We ran PBEsol on rhombohedral Au2GaRhSc4 (space group R-3m) (P = 1.5 GPa) and found that its electronic DOS in a window of about ±0.2 eV centered on the Fermi energy is 0.650 states/eV per atom.
When L12 Fe3Ga (space group Pm-3m) (under uniaxial strain of -2.25% in the [111] direction, other dimensions fixed) is calculated with PBEsol, the electronic DOS in a window of about ±0.2 eV centered on the Fermi energy is 0.581 states/eV per atom, the Fermi velocity averaged over the Fermi surface is 2.656 10⁵ m/s, the spin polarisation near the Fermi level is 4.62 %, the maximum spin magnetic moment on a single atom is 2.266 μ_B, the E_MCA (positive: easy axis, negative: easy plane) is -0.012 meV per atom and the magnetocrystalline anisotropy energy per unit volume (positive values favor an easy axis) is -0.164 MJ/m³. Experiment gives unstrained Fe3Ga (Fm-3m) an ordered moment of 2.18 μB (for Fe, 298 K, site D).
When tetragonal CdNRhSr2 (space group P4/mmm) is calculated with HSE06, the electronic DOS in a window of about ±0.2 eV centered on the Fermi energy is 0.255 states/eV per atom.
We ran r2SCAN on Cu7Ag2 (space group P-31m) and found that its electronic DOS in a window of about ±0.2 eV centered on the Fermi energy is 0.241 states/eV per atom.
When orthorhombic CoRuSi3W (space group Pmm2) is calculated with r2SCAN, the electronic DOS in a window of about ±0.2 eV centered on the Fermi energy is 0.410 states/eV per atom.
We ran LDA on trigonal Co2In2PdPt (space group P3m1) (remark: doubtful: the cells may differ in a second way, such as a distortion that only some of them made, so their differences needn't come from the stated change) and found that its electronic DOS in a window of about ±0.2 eV centered on the Fermi energy is 0.977 states/eV per atom, its spin polarisation near the Fermi level is -49.01 % and its maximum spin magnetic moment on a single atom is 0.950 μ_B.
When Ru3AgCu4 (space group P2/m) (on the lattice of Co3AgCu4) is calculated with PBEsol, the electronic DOS in a window of about ±0.2 eV centered on the Fermi energy is 0.892 states/eV per atom.
We ran r2SCAN on rhombohedral Mo2N5TiZr2 (space group R3m) and found that its electronic DOS in a window of about ±0.2 eV centered on the Fermi energy is 0.498 states/eV per atom.